Relaxed structures from a DFT study of randomly placed Rh atoms on Ir sites in Ir (Fm-3m); 25.0 per 100 lattice sites

They can include metastable forms, forms that only their symmetry keeps from distorting, and reference structures, such as a clean host or a free molecule. Many lattices were held, and may come from another functional. Learned potentials proposed many of the starting structures, and made any amorphous part.

A periodic cell (156 Ir and 52 Rh atoms), relaxed in PBEsol with the lattice free:
208
Lattice="3.8245 -9.5459 9.5468 3.8184 -7.6416 -11.4583 13.3662 5.7247 0.005" pbc="T T T"
Ir 5.726 -7.642 -9.548
Rh 7.64 -5.729 -9.54
Ir 11.449 -5.732 -9.537
Ir 9.545 -3.821 -9.542
Ir 13.368 -3.828 -9.549
Ir 17.184 -3.832 -9.537
Ir 15.276 -1.914 -9.545
Ir 5.735 -9.554 -7.636
Ir 9.547 -9.555 -7.639
Ir 3.817 -7.64 -7.632
Ir 7.644 -7.64 -7.635
Rh 11.454 -7.642 -7.636
Ir 5.728 -5.721 -7.634
Ir 9.546 -5.738 -7.633
Ir 13.369 -5.736 -7.628
Ir 17.191 -5.748 -7.633
Ir 7.638 -3.829 -7.637
Ir 11.455 -3.832 -7.63
Ir 15.277 -3.834 -7.632
Ir 13.367 -1.914 -7.634
Ir 15.274 0.003 -7.631
Ir 5.737 -11.461 -5.724
Ir 9.549 -11.465 -5.724
Ir 7.644 -9.54 -5.72
Rh 11.458 -9.544 -5.72
Ir 5.727 -7.638 -5.721
Ir 9.548 -7.644 -5.725
Ir 13.377 -7.641 -5.73
Rh 17.186 -7.648 -5.731
Ir 3.824 -5.727 -5.734
Rh 7.647 -5.731 -5.72
Rh 11.449 -5.737 -5.722
Ir 15.274 -5.737 -5.719
Ir 1.909 -3.819 -5.725
Ir 5.729 -3.82 -5.722
Ir 9.543 -3.826 -5.716
Ir 13.371 -3.824 -5.73
Ir 17.192 -3.837 -5.71
Rh 7.641 -1.92 -5.727
Ir 11.451 -1.927 -5.717
Ir 15.276 -1.915 -5.711
Ir 13.361 -0.002 -5.723
Ir 9.545 -13.362 -3.824
Ir 7.638 -11.453 -3.812
Ir 11.456 -11.459 -3.816
Ir 15.279 -11.459 -3.813
Ir 17.191 -9.551 -3.82
Ir 5.736 -9.548 -3.814
Rh 9.55 -9.548 -3.812
Ir 13.364 -9.54 -3.812
Ir 3.83 -7.634 -3.819
Rh 7.649 -7.641 -3.818
Ir 11.45 -7.634 -3.82
Ir 15.284 -7.639 -3.816
Rh 19.097 -7.641 -3.816
Rh 5.723 -5.727 -3.818
Ir 9.551 -5.74 -3.808
Rh 13.373 -5.732 -3.81
Ir 17.185 -5.733 -3.805
Rh 3.819 -3.821 -3.816
Ir 7.641 -3.825 -3.811
Rh 11.457 -3.822 -3.808
Ir 15.273 -3.825 -3.804
Ir 5.724 -1.917 -3.822
Ir 9.542 -1.916 -3.818
Ir 13.37 -1.925 -3.811
Ir 7.643 -0.005 -3.816
Ir 11.456 -0.012 -3.815
Ir 15.279 -0.008 -3.806
Ir 13.372 1.906 -3.811
Ir 9.553 -15.268 -1.915
Ir 7.637 -13.36 -1.912
Rh 11.464 -13.364 -1.916
Ir 15.275 -13.376 -1.907
Rh 9.554 -11.463 -1.905
Ir 13.361 -11.457 -1.905
Ir 17.19 -11.452 -1.91
Ir 5.738 -11.447 -1.898
Ir 19.103 -9.551 -1.908
Rh 7.635 -9.543 -1.916
Ir 11.461 -9.542 -1.914
Rh 15.277 -9.549 -1.908
Rh 5.725 -7.637 -1.91
Ir 9.548 -7.645 -1.905
Ir 13.378 -7.639 -1.906
Rh 17.188 -7.631 -1.911
Ir 3.829 -5.745 -1.908
Rh 7.652 -5.732 -1.913
Rh 11.456 -5.732 -1.91
Ir 15.27 -5.728 -1.895
Ir 1.914 -3.833 -1.912
Rh 5.732 -3.827 -1.91
Ir 9.539 -3.82 -1.905
Ir 13.382 -3.817 -1.895
Rh 17.196 -3.829 -1.906
Ir 3.815 -1.91 -1.915
Ir 7.643 -1.923 -1.917
Rh 11.46 -1.923 -1.909
Rh 15.279 -1.912 -1.906
Ir 5.738 -0.011 -1.91
Rh 9.547 -0.005 -1.902
Ir 13.356 -0.009 -1.896
Rh 11.458 1.896 -1.908
Ir 13.368 3.809 -1.914
Ir 7.645 -15.268 -0.001
Ir 9.55 -13.36 -0.003
Rh 7.641 -11.451 0
Ir 11.458 -11.466 0.009
Ir 15.281 -11.466 0.004
Ir 5.734 -9.547 -0.005
Rh 9.554 -9.546 -0.003
Ir 13.368 -9.541 -0.001
Rh 17.192 -9.545 0.007
Ir 3.835 -7.635 0.008
Rh 7.639 -7.638 0.002
Ir 11.448 -7.635 0
Ir 15.28 -7.629 0.007
Ir 19.098 -7.636 -0.002
Ir 5.721 -5.727 -0.005
Ir 9.555 -5.736 -0.006
Rh 13.368 -5.736 -0.006
Ir 17.186 -5.736 0.01
Rh 3.821 -3.827 -0.005
Ir 7.639 -3.825 0.002
Rh 11.466 -3.818 -0.008
Rh 15.274 -3.819 0.001
Ir 1.92 -1.915 -0.003
Rh 5.728 -1.913 -0.002
Ir 9.545 -1.913 0.003
Ir 13.369 -1.919 0.009
Ir 0.001 -0.001 -0.004
Ir 3.826 -0.001 0.001
Rh 7.638 -0.007 0.005
Ir 11.459 -0.014 0.003
Rh 15.282 -0.012 -0.001
Ir 5.727 1.9 -0.002
Ir 9.542 1.903 0.004
Ir 13.371 1.906 0
Ir 11.455 3.813 0.001
Ir 7.642 -13.367 1.91
Rh 5.733 -11.452 1.903
Rh 9.553 -11.462 1.907
Ir 13.369 -11.457 1.909
Ir 7.641 -9.543 1.907
Ir 11.463 -9.541 1.9
Ir 15.279 -9.543 1.908
Ir 5.733 -7.645 1.904
Ir 9.547 -7.65 1.911
Ir 13.372 -7.634 1.908
Ir 17.192 -7.641 1.907
Ir 3.815 -5.734 1.912
Ir 7.649 -5.731 1.898
Rh 11.456 -5.734 1.903
Rh 15.277 -5.733 1.914
Ir 1.907 -3.817 1.905
Ir 5.73 -3.823 1.902
Ir 9.554 -3.81 1.902
Rh 13.369 -3.812 1.918
Ir 17.184 -3.821 1.904
Ir 3.82 -1.904 1.914
Ir 7.64 -1.912 1.914
Ir 11.456 -1.918 1.901
Ir 15.282 -1.926 1.904
Ir 5.734 -0.006 1.907
Rh 9.558 -0.006 1.911
Rh 13.367 -0.013 1.909
Ir 11.458 1.903 1.904
Ir 7.644 -11.449 3.808
Ir 5.739 -9.551 3.813
Ir 9.553 -9.553 3.813
Ir 13.373 -9.544 3.82
Rh 3.82 -7.644 3.809
Rh 7.636 -7.641 3.81
Ir 11.457 -7.64 3.815
Ir 15.282 -7.643 3.83
Ir 5.728 -5.725 3.818
Ir 9.55 -5.733 3.812
Ir 13.372 -5.72 3.819
Rh 17.191 -5.727 3.816
Ir 3.821 -3.825 3.814
Ir 7.636 -3.823 3.811
Ir 11.456 -3.82 3.813
Ir 15.277 -3.819 3.813
Ir 9.554 -1.911 3.822
Rh 13.375 -1.915 3.82
Ir 11.455 -0.006 3.817
Ir 15.284 -0.007 3.821
Ir 5.737 -11.456 5.72
Ir 7.64 -9.554 5.733
Rh 5.734 -7.636 5.73
Ir 9.543 -7.645 5.73
Ir 13.368 -7.632 5.725
Ir 3.817 -5.727 5.736
Ir 7.641 -5.721 5.729
Ir 11.458 -5.727 5.726
Ir 15.283 -5.728 5.72
Ir 9.544 -3.817 5.726
Ir 13.374 -3.81 5.727
Rh 17.191 -3.825 5.724
Ir 11.447 -1.911 5.738
Ir 15.289 -1.916 5.731
Ir 5.732 -9.551 7.642
Ir 3.823 -7.636 7.632
Ir 7.638 -7.639 7.636
Ir 11.463 -7.64 7.637
Ir 9.555 -5.728 7.636
Ir 13.376 -5.732 7.638
Ir 15.28 -3.819 7.639

A periodic cell (156 Ir and 52 Rh atoms), relaxed in PBEsol with the lattice free:
208
Lattice="3.8175 -7.6394 -11.458 -11.4605 3.8181 -7.6404 7.6405 11.4593 -3.8177" pbc="T T T"
Rh -1.916 3.823 -21.015
Ir 0.005 5.722 -21.008
Rh -5.722 -1.911 -19.097
Ir -3.807 -0.005 -19.092
Rh -1.92 1.904 -19.093
Ir -3.813 3.82 -19.091
Rh -0.001 3.818 -19.094
Rh -1.916 5.723 -19.092
Ir 1.903 5.727 -19.103
Ir -0.002 7.631 -19.108
Ir -5.739 -3.825 -17.192
Ir -7.637 -1.916 -17.19
Rh -3.816 -1.908 -17.187
Ir -5.736 -0.002 -17.201
Ir -1.91 0.006 -17.186
Ir 1.913 0.009 -17.186
Ir -3.819 1.902 -17.184
Ir -0.003 1.91 -17.192
Ir 3.812 1.918 -17.195
Ir -1.904 3.819 -17.191
Rh 1.915 3.818 -17.179
Rh 5.727 3.824 -17.188
Ir -3.821 5.729 -17.184
Rh 0.005 5.732 -17.185
Rh 3.816 5.727 -17.193
Ir -1.907 7.639 -17.189
Ir 1.911 7.627 -17.182
Ir 0.008 9.54 -17.184
Rh -3.821 -3.83 -15.293
Rh -0.005 -3.828 -15.284
Ir -5.732 -1.917 -15.282
Ir -1.918 -1.901 -15.293
Ir 1.909 -1.907 -15.283
Ir -7.643 -0.008 -15.276
Ir -3.823 -0.008 -15.281
Ir -0.007 -0.006 -15.291
Ir 3.813 0.001 -15.279
Ir -5.73 1.903 -15.281
Rh -1.906 1.907 -15.284
Ir 1.897 1.905 -15.274
Ir 5.731 1.902 -15.278
Rh -3.822 3.822 -15.284
Ir -0.009 3.818 -15.283
Ir 3.815 3.825 -15.282
Ir 7.646 3.82 -15.288
Ir -1.917 5.724 -15.281
Ir 1.906 5.728 -15.274
Ir 5.729 5.727 -15.272
Ir -3.824 7.635 -15.273
Ir -0.007 7.635 -15.274
Ir 3.815 7.637 -15.284
Rh -1.916 9.554 -15.284
Ir 1.9 9.555 -15.274
Ir -0.006 -5.721 -13.372
Rh -1.912 -3.827 -13.369
Ir 1.906 -3.823 -13.361
Ir -3.815 -1.915 -13.377
Rh -0.008 -1.91 -13.379
Ir 3.808 -1.913 -13.369
Ir -5.727 -0.001 -13.368
Ir -1.906 -0.012 -13.362
Rh 1.91 0.001 -13.365
Ir 5.728 -0.005 -13.374
Ir -7.631 1.91 -13.364
Rh -3.82 1.908 -13.367
Ir -0.012 1.9 -13.371
Ir 3.819 1.915 -13.37
Ir 7.642 1.907 -13.37
Ir -5.731 3.821 -13.369
Ir -1.901 3.817 -13.368
Rh 1.91 3.813 -13.375
Ir 5.724 3.819 -13.385
Ir 9.548 3.813 -13.376
Ir -3.826 5.725 -13.364
Ir 0 5.734 -13.372
Ir 3.815 5.733 -13.367
Ir 7.634 5.729 -13.369
Ir -5.73 7.648 -13.36
Ir -1.909 7.636 -13.367
Ir 1.91 7.633 -13.363
Ir 5.727 7.644 -13.375
Ir 3.812 9.549 -13.368
Ir -3.816 9.553 -13.361
Rh -0.008 9.551 -13.358
Ir -1.92 11.462 -13.367
Ir 1.914 -5.735 -11.459
Ir -0.005 -3.826 -11.467
Ir 3.82 -3.829 -11.461
Ir -1.912 -1.905 -11.457
Ir 1.911 -1.907 -11.46
Ir 5.739 -1.915 -11.466
Ir -3.826 -0.004 -11.459
Ir 0 -0.002 -11.462
Ir 3.827 0.003 -11.458
Rh -9.554 1.91 -11.459
Rh -1.909 1.91 -11.461
Ir 1.901 1.914 -11.451
Ir 5.735 1.916 -11.458
Ir -7.648 3.819 -11.451
Ir -3.823 3.829 -11.461
Ir -0.004 3.827 -11.462
Ir 3.823 3.822 -11.459
Rh 7.641 3.819 -11.46
Ir -1.91 5.727 -11.456
Ir 1.909 5.726 -11.453
Rh 5.731 5.733 -11.455
Ir 9.546 5.724 -11.459
Rh -3.813 7.641 -11.452
Rh -0.005 7.646 -11.456
Ir 7.637 7.636 -11.452
Ir -5.735 9.549 -11.452
Ir -1.914 9.552 -11.464
Ir 1.919 9.555 -11.458
Ir -3.807 11.459 -11.451
Rh -0.002 11.459 -11.456
Ir -1.902 13.373 -11.468
Ir -7.645 0.003 -11.446
Ir -5.729 1.911 -11.449
Ir -5.733 5.727 -11.447
Ir 3.813 7.639 -11.449
Rh 1.903 -3.822 -9.558
Ir -0.001 -1.914 -9.556
Rh -1.906 -0.001 -9.553
Ir 1.903 -0.006 -9.552
Ir 5.725 -0.006 -9.554
Ir -7.647 1.913 -9.553
Ir -3.826 1.912 -9.551
Ir 0 1.909 -9.551
Ir 1.905 3.824 -9.551
Rh -7.641 5.73 -9.551
Ir -5.74 7.646 -9.551
Rh -3.812 9.544 -9.558
Ir 3.82 -1.912 -9.545
Ir -5.726 -0.002 -9.544
Ir 3.816 1.917 -9.545
Ir -9.554 3.825 -9.549
Ir -5.729 3.822 -9.546
Ir -1.914 3.815 -9.548
Ir 5.729 3.823 -9.548
Ir -3.829 5.735 -9.539
Ir -0.001 5.739 -9.544
Rh 3.818 5.725 -9.548
Ir 7.639 5.729 -9.542
Ir -1.905 7.644 -9.548
Rh 1.912 7.639 -9.547
Ir 5.73 7.646 -9.544
Ir -7.635 9.539 -9.548
Ir 3.809 9.544 -9.548
Rh -0.008 9.551 -9.55
Ir -1.917 11.455 -9.543
Ir 1.914 11.452 -9.532
Ir -0.006 13.37 -9.544
Rh -3.818 7.642 -7.651
Ir 0 11.461 -7.657
Ir -1.909 -1.911 -7.631
Ir 1.904 -1.907 -7.63
Ir -3.83 0.003 -7.625
Ir -0.007 0.001 -7.629
Ir 3.823 -0.002 -7.634
Rh -5.735 1.916 -7.641
Ir -1.916 1.907 -7.636
Rh 1.905 1.911 -7.639
Ir 5.728 1.912 -7.641
Rh -11.452 3.814 -7.641
Rh -7.641 3.81 -7.635
Ir -3.832 3.825 -7.629
Ir -0.005 3.825 -7.636
Ir 3.83 3.828 -7.639
Rh -5.735 5.731 -7.638
Ir -1.918 5.726 -7.638
Ir 1.912 5.722 -7.629
Ir 5.736 5.739 -7.64
Ir -0.004 7.647 -7.645
Rh 3.82 7.643 -7.636
Ir 7.634 7.64 -7.635
Ir 1.917 9.546 -7.639
Rh 5.731 9.545 -7.643
Ir -1.922 9.554 -7.637
Rh 3.824 11.458 -7.637
Ir 1.908 -3.821 -5.73
Ir 0 -1.913 -5.722
Ir -1.913 -0.002 -5.724
Ir 1.904 -0.001 -5.726
Ir -3.828 1.918 -5.726
Ir 0.007 1.911 -5.726
Rh 3.823 1.909 -5.727
Ir -5.734 3.815 -5.718
Ir -1.91 3.816 -5.723
Ir 1.916 3.825 -5.721
Rh -3.826 5.732 -5.724
Ir 0.001 5.733 -5.729
Ir 3.823 5.724 -5.727
Rh 5.727 7.646 -5.721
Ir 1.915 7.652 -5.731
Ir 3.823 9.55 -5.73
Rh 7.647 9.543 -5.721
Rh 5.724 11.453 -5.72
Rh -0.005 0.004 -3.815
Ir -5.729 1.907 -3.829
Ir -1.905 1.903 -3.815
Ir 1.911 1.905 -3.82
Ir -0.013 3.81 -3.816
Ir 3.824 3.813 -3.816
Rh 1.911 5.726 -3.82
Ir 3.831 7.643 -3.82
Ir 5.734 9.542 -3.817
Ir 0.008 1.903 -1.911
Rh 1.904 3.821 -1.911

A periodic cell (156 Ir and 52 Rh atoms), relaxed in PBEsol with the lattice free:
208
Lattice="0.0003 11.4568 -7.6376 0.0001 -7.6378 -11.4562 -15.2805 -0.0003 0.0002" pbc="T T T"
Ir -11.459 3.819 -19.091
Rh -15.277 1.915 -17.19
Ir -11.463 1.906 -17.177
Ir -7.643 1.903 -17.18
Ir -3.817 1.923 -17.186
Ir -13.367 3.809 -17.179
Ir -9.538 3.82 -17.19
Rh -5.735 3.816 -17.184
Ir -1.919 3.81 -17.182
Ir -5.731 -1.912 -15.266
Ir -11.449 0.001 -15.265
Rh -7.636 -0.006 -15.266
Ir -3.834 -0.006 -15.274
Ir 0.001 -0.001 -15.28
Ir -13.364 1.906 -15.265
Ir -9.548 1.908 -15.276
Ir -5.736 1.921 -15.274
Ir -1.913 1.915 -15.272
Ir -15.277 3.819 -15.273
Ir -11.451 3.826 -15.268
Ir -7.645 3.814 -15.271
Ir -3.825 3.823 -15.274
Ir -13.364 5.723 -15.28
Rh -9.537 5.73 -15.281
Rh -5.739 5.737 -15.277
Ir -1.92 5.729 -15.285
Ir -13.372 -3.818 -13.362
Ir -9.537 -3.832 -13.353
Rh -5.73 -3.825 -13.361
Rh -1.916 -3.814 -13.366
Ir -15.275 -1.906 -13.36
Rh -11.45 -1.905 -13.362
Rh -7.65 -1.909 -13.375
Ir -3.828 -1.919 -13.366
Ir -13.374 0.004 -13.377
Ir -9.538 0 -13.372
Rh -5.723 -0.001 -13.38
Ir -1.921 -0.003 -13.377
Ir -15.273 1.904 -13.365
Rh -11.452 1.896 -13.362
Ir -7.65 1.9 -13.358
Ir -3.824 1.918 -13.365
Rh -13.368 3.824 -13.37
Ir -9.547 3.819 -13.366
Rh -5.737 3.807 -13.371
Ir -1.915 3.816 -13.368
Ir -11.456 5.721 -13.366
Ir -7.636 5.734 -13.367
Rh -3.823 5.733 -13.372
Ir -0.007 5.73 -13.374
Rh -13.367 7.633 -13.37
Ir -7.638 -7.637 -11.453
Ir -13.369 -5.728 -11.454
Rh -1.914 -5.723 -11.457
Ir -15.279 -3.815 -11.453
Ir -7.642 -3.809 -11.461
Ir -3.824 -3.818 -11.457
Ir -13.364 -1.906 -11.456
Ir -9.54 -1.914 -11.458
Rh -5.733 -1.915 -11.45
Ir -1.918 -1.912 -11.457
Ir -15.271 -0.001 -11.457
Rh -11.449 -0.002 -11.46
Rh -7.649 0 -11.463
Ir -3.832 -0.006 -11.461
Ir -9.555 1.906 -11.455
Ir -5.732 1.904 -11.456
Ir -1.905 1.909 -11.454
Ir -15.273 3.823 -11.455
Rh -11.451 3.814 -11.46
Ir -7.648 3.804 -11.46
Ir -3.826 3.821 -11.457
Ir -13.363 5.722 -11.454
Ir -9.547 5.732 -11.463
Ir -5.739 5.729 -11.465
Ir -1.911 5.724 -11.455
Ir -11.46 7.631 -11.464
Ir -7.642 7.639 -11.457
Ir -3.821 7.644 -11.459
Ir -0.001 7.637 -11.454
Rh -9.545 -5.726 -11.447
Ir -5.731 -5.718 -11.443
Ir -11.456 -3.812 -11.45
Rh -13.375 1.908 -11.449
Rh -3.814 -5.731 -9.553
Ir -0.01 -5.734 -9.55
Rh -9.538 -3.819 -9.55
Rh -5.737 -3.822 -9.56
Ir -1.921 -3.817 -9.555
Ir -11.455 -1.902 -9.555
Ir -3.822 -1.914 -9.551
Ir -1.918 -0.004 -9.553
Rh -11.454 1.905 -9.553
Ir -3.828 1.906 -9.551
Ir -5.736 3.817 -9.553
Ir -15.278 5.737 -9.55
Ir -3.829 5.729 -9.551
Ir -11.467 -5.736 -9.548
Ir -7.627 -5.726 -9.546
Ir -13.363 -3.821 -9.541
Rh -15.276 -1.911 -9.549
Ir -7.645 -1.901 -9.548
Ir -13.365 -0.003 -9.543
Ir -9.545 -0.002 -9.541
Ir -5.735 -0.007 -9.546
Ir -15.271 1.901 -9.547
Rh -7.647 1.906 -9.548
Ir -13.366 3.824 -9.548
Rh -9.549 3.82 -9.548
Ir -1.91 3.821 -9.545
Ir -11.455 5.723 -9.547
Ir -7.642 5.722 -9.543
Ir -13.361 7.635 -9.549
Ir -9.548 7.644 -9.541
Ir -5.737 7.648 -9.538
Ir -1.914 7.636 -9.536
Ir -7.637 9.549 -9.55
Rh -0.003 9.55 -9.545
Ir -11.465 9.551 -9.548
Ir -3.816 9.551 -9.546
Rh -11.459 -3.82 -7.642
Ir -7.637 -3.817 -7.641
Rh -3.818 -3.813 -7.634
Ir -0.001 -3.818 -7.643
Ir -13.362 -1.907 -7.64
Ir -9.54 -1.916 -7.634
Rh -5.734 -1.917 -7.647
Ir -1.921 -1.914 -7.643
Ir -11.453 -0.006 -7.644
Ir -7.644 0.002 -7.643
Ir -3.827 -0.004 -7.631
Ir 0.001 -0.006 -7.633
Ir -13.363 1.917 -7.645
Rh -9.55 1.909 -7.631
Ir -5.739 1.9 -7.64
Ir -1.907 1.906 -7.642
Ir -11.458 3.82 -7.642
Ir -7.637 3.824 -7.629
Ir -3.823 3.819 -7.63
Ir -0.002 3.824 -7.636
Rh -13.367 5.728 -7.636
Ir -9.555 5.722 -7.635
Ir -5.736 5.727 -7.634
Ir -1.904 5.729 -7.631
Ir -11.463 7.636 -7.637
Ir -7.642 7.64 -7.63
Ir -3.816 7.638 -7.631
Rh 0 7.639 -7.64
Ir -13.363 9.546 -7.641
Ir -9.552 9.553 -7.641
Ir -5.734 9.551 -7.635
Ir -1.912 9.555 -7.638
Ir -0.005 11.449 -7.642
Ir -9.553 -3.817 -5.731
Ir -5.738 -3.817 -5.733
Ir -1.907 -3.82 -5.729
Ir -11.453 -1.908 -5.733
Rh -7.638 -1.911 -5.731
Ir -3.824 -1.919 -5.725
Ir -0.004 -1.913 -5.728
Ir -13.358 -0.008 -5.727
Rh -9.541 -0.002 -5.725
Rh -5.74 0.004 -5.722
Ir -1.92 0 -5.73
Ir -15.279 1.907 -5.725
Ir -11.456 1.917 -5.731
Ir -7.642 1.912 -5.73
Ir -3.824 1.912 -5.722
Ir -13.367 3.828 -5.726
Ir -9.548 3.818 -5.733
Ir -5.733 3.822 -5.719
Ir -1.915 3.825 -5.721
Ir -11.446 5.731 -5.717
Rh -7.638 5.725 -5.729
Ir -3.831 5.729 -5.724
Ir -0.002 5.735 -5.722
Rh -13.365 7.64 -5.721
Rh -9.549 7.642 -5.733
Rh -5.731 7.647 -5.717
Rh -1.917 7.637 -5.72
Ir -13.363 -1.91 -3.819
Rh -9.551 -1.906 -3.821
Ir -5.739 -1.915 -3.827
Ir -1.914 -1.907 -3.817
Ir -11.455 0.002 -3.82
Ir -7.628 0.01 -3.813
Rh -3.824 0.007 -3.825
Ir -0.008 0.002 -3.814
Ir -13.362 1.914 -3.818
Ir -9.544 1.909 -3.816
Ir -5.743 1.908 -3.82
Ir -1.912 1.908 -3.817
Ir -11.445 3.822 -3.813
Rh -7.635 3.823 -3.819
Rh -3.833 3.812 -3.82
Ir -0.006 3.818 -3.819
Ir -13.364 5.727 -3.822
Rh -9.553 5.722 -3.813
Ir -1.913 5.727 -3.818
Ir -13.362 0.002 -1.913
Rh -9.539 -0.001 -1.914
Rh -5.742 0.008 -1.906
Ir -1.921 0.011 -1.908
Ir -11.455 1.917 -1.908
Ir -7.632 1.916 -1.905
Rh -3.825 1.906 -1.902
Ir -0.005 1.908 -1.902
Ir -3.822 -0.001 -0.01
